DFT results

tetragonal Fe₃Al₄Si [P4/mmm, no. 123]
functional: DFT (r2SCAN)
shear modulus: 126 GPa
Young's modulus: 295 GPa

BaBiFeTiO6 [Pmc21]
functional: r2SCAN+U
shear modulus: 54 GPa
Young's modulus: 137 GPa

orthorhombic MgAl [Pmma, no. 51]
functional: DFT (r2SCAN)
shear modulus: 27 GPa
Young's modulus: 70 GPa

orthorhombic LiMg₄Cu₄Ge₄ [Pmm2, no. 25]
functional: r2SCAN+rVV10
shear modulus: 42 GPa
Young's modulus: 107 GPa

chalcopyrite BeSiN₂
functional: r2SCAN+rVV10
shear modulus: 189 GPa
Young's modulus: 449 GPa

zircon-type ScVO4 [I41/amd]
functional: r2SCAN+rVV10
shear modulus: 50 GPa
Young's modulus: 138 GPa

tetragonal Sc₄TaN₅ [I4/m, no. 87]
functional: DFT (r2SCAN)
shear modulus: 185 GPa
Young's modulus: 443 GPa

triclinic Sn₂As₅ [P-1, no. 2]
functional: DFT (r2SCAN)
shear modulus: 20 GPa
Young's modulus: 50 GPa

hexagonal NaTaO₂ [P6₃/mmc, no. 194]
functional: DFT (r2SCAN)
shear modulus: 114 GPa
Young's modulus: 280 GPa

FeCo6Si3 [P21/m]
functional: DFT (r2SCAN)
shear modulus: 105 GPa
Young's modulus: 274 GPa

monoclinic Nb₂ON₂F [C2/m, no. 12]
functional: DFT (r2SCAN)
shear modulus: 56 GPa
Young's modulus: 147 GPa

rhombohedral ThW₆S₈ [R-3, no. 148]
functional: DFT (r2SCAN)
shear modulus: 60 GPa
Young's modulus: 153 GPa

rocksalt SnAs
functional: DFT (r2SCAN)
shear modulus: 43 GPa
Young's modulus: 107 GPa

orthorhombic ordered Ga₀.₂Al₀.₈N [Imm2, no. 44]
functional: DFT (r2SCAN)
shear modulus: 128 GPa
Young's modulus: 318 GPa

Mg7Mn3V3O13 [R3]
functional: DFT (r2SCAN)
shear modulus: 106 GPa
Young's modulus: 263 GPa

tetragonal RhBe₂ [I4/mmm, no. 139]
functional: DFT (r2SCAN)
shear modulus: 113 GPa
Young's modulus: 282 GPa

tetragonal MgGa₂Te₂ [I4₁/amd, no. 141]
functional: r2SCAN+rVV10
shear modulus: 18 GPa
Young's modulus: 48 GPa

orthorhombic W₃B₄ [Immm, no. 71]
functional: DFT (r2SCAN)
shear modulus: 184 GPa
Young's modulus: 470 GPa

gamma-LiBO₂
functional: DFT (r2SCAN)
shear modulus: 121 GPa
Young's modulus: 293 GPa

orthorhombic Mg₂NbO₂F₃ [Imm2, no. 44]
functional: DFT (r2SCAN)
shear modulus: 82 GPa
Young's modulus: 203 GPa

monoclinic NdSBr [P2₁/c, no. 14]
functional: DFT (r2SCAN)
shear modulus: 21 GPa
Young's modulus: 54 GPa

orthorhombic TiGe₃O₈ [Cmmm, no. 65]
functional: DFT (r2SCAN)
shear modulus: 139 GPa
Young's modulus: 351 GPa

monoclinic Bi(PO₃F)(IO₃) [P2₁/c, no. 14]
functional: r2SCAN+rVV10
shear modulus: 29 GPa
Young's modulus: 69 GPa

Na7BiMg2HgTeO12 [C2]
functional: DFT (r2SCAN)
shear modulus: 53 GPa
Young's modulus: 134 GPa